Calculations on gaseous AlBr3(PMe3) (name: tribromo(trimethylphosphine)aluminium) with G0W0@ωB97X-D3(BJ)//ωB97X-D3(BJ) (remark: not checked against measurements) yield an ionization energy of occupied level 14, counted from the highest, degenerate levels grouped of 25.6 eV.